| Formula | Symmetry | System | Method | Remark | Result |
|---|---|---|---|---|---|
| alpha-Al2O3 | R-3c | pair made of a Si substitutional on Al and a Si substitutional on Al, charge -1, spin 1/2, about C3 symmetry, nucleus: Al with 6 O at 1.84 to 2.03 Å, 3.16 Å from the atom with the most spin, mean of 3 alike | hybrid DFT (HSE06) | this charge is never the stable one; the isotropic part lacks core polarization | smallest-magnitude principal value of the ²⁷Al hyperfine tensor 6.36 MHz; ²⁷Al principal hyperfine constant Aii (middle in magnitude) 6.62 MHz; aluminum-27 A-tensor principal value with the largest magnitude 8.71 MHz |
| a-SiOCN (11 at.% H, Si40O40N18C10H14 supercell) | - | reaction Si-N + HBr → Si-Br + H-N of one molecule with one Si-N bond, at one 1.78 Å bond picked as typical, with the attacked Si bonded to 1 O, 2 N and 1 C, and the leaving N to 3 Si at angles of 109° and 126° to the bond | r2SCAN+rVV10 | not checked against measurements; the glass is a bond-switching model | reactant complex energy with respect to the isolated molecule and the empty glass -0.59 eV |
| Ni(CO)4 adsorbed on the CO-precovered (6.9 nm⁻²), Ni/Si-terminated NiSi(111) surface | - | 1.16 nm² cell | rev-vdW-DF2 | this method missed its lab check on clean surfaces; the surface itself rearranges; an adsorbed state may be short-lived; it binds differently on the clean surface | change in adsorbate binding energy from the clean surface (positive = weakened, negative = strengthened) 0.72 eV |
| Rh(111) with 4.0 Br/nm² on the terrace | - | etch step *RhBr2 + *Br → RhBr3(g) (the Rh is an adatom, and takes Br from the terrace), 0.99 nm² cell | transition-state theory on r2SCAN+rVV10 | not checked against measurements; a higher saddle may lie on the way; r2SCAN+rVV10's magnetism here may be an artefact; the products lie above the transition state; the saddle may be that of another motion | log10 of the rate coefficient for barrier crossing in s⁻¹ at 25 °C 7.8; log10 of the rate coefficient for barrier crossing in s⁻¹ at 250 °C 9.6; log10 of the rate coefficient for barrier crossing in s⁻¹ at 600 °C 10.5 |